PET-OMat-S (machine-learned potential) gives orthorhombic MoInO4 (space group Cmmm) a G_VRH of 76.50 GPa, a polycrystalline Young's modulus (Hill) of 200.5 GPa, a Poisson's ratio (Hill) of 0.310, a longitudinal sound speed in the polycrystalline material of 6.758 km s⁻¹, a transverse acoustic velocity vT in polycrystalline form of 3.543 km s⁻¹ and a Debye temperature from elastic constants of 508.6 K.